Q: What does rev-vdW-DF2//r²SCAN+rVV10 give for the etch step (*Ge)3GeBr + H(g) → (*Ge)2GeHBr + *Ge• (H• breaking the Ge-Ge back bond) on Ge(111), with one Br on each top Ge atom (1.25 nm² cell) (remark: r2SCAN+rVV10 missed its lab check on barriers; a lower path may exist; for an etchant aimed at that atom, though a free one may go elsewhere; semilocal DFT tends to lower or remove radicals' barriers; the saddle may be that of another motion)?
A: The activation barrier (from the adsorbed state) is 0.19 eV, the transition-state energy (relative to the separated reactants) is 0.10 eV, the reverse barrier is 1.01 eV and the overall barrier (largest rise from any state to a later one) is 0.19 eV.

Task: estimate the rev-vdW-DF2//r²SCAN+rVV10 result for the etch step (*O)2SiF2 + HF(g) + NH3(g) → (*O)SiF3 + *OH + NH3(g) (HF breaking the Si-O back bond, with NH3 as the proton's relay) on low-quartz SiO2 (0001) surface capped with F at 9.7 atoms per nm² (1.44 nm² surface cell) (remark: r2SCAN+rVV10 missed its lab check on barriers; a barrierless path may exist; a higher saddle may lie on the way; the saddle covers only a later part of the step).
Answer: activation barrier (from the start of the path) 0.22 eV and transition-state energy (relative to the separated reactants) -0.63 eV

Q: What does HSE06-D3(BJ)//r²SCAN+rVV10 with a ωB97M-V cluster correction give for the etch step (*N)SiCl3 + HCl(g) → *NH + SiCl4(g) (HCl breaking the last Si-N back bond; once the site has reacted with 2 HCl) on β-phase Si3N4 (0001) surface functionalized with chlorine at 6.0 atoms/nm² and NH at 6.0 groups/nm² (1.50 nm² surface cell) (remark: r2SCAN+rVV10 missed its lab check on barriers; includes the strain of a crowded layer)?
A: The activation barrier (from the adsorbed state) is 1.49 eV, the transition-state energy (relative to the separated reactants) is 1.32 eV, the reverse barrier (from the adsorbed products) is 2.72 eV and the overall barrier (largest rise from any state to a later one, desorption included) is 1.49 eV.

Task: estimate the HSE06-D3(BJ)//r²SCAN+rVV10 result for the etch step (*Si)2SiBr2 → the surface without it + SiBr2(g) (SiBr2 leaving; once the site has reacted with 1 Br2) on (2×1)-reconstructed Si(100) carrying one Br on every dimer atom (1.18 nm² surface cell) (remark: r2SCAN+rVV10 missed its lab check on barriers; includes the strain of a crowded layer; one ligand starts as a bridge to another atom; other bonds change too).
Answer: activation barrier 1.12 eV, reverse barrier (from the adsorbed products) 0.51 eV and overall barrier (largest rise from any state to a later one, desorption included) 1.16 eV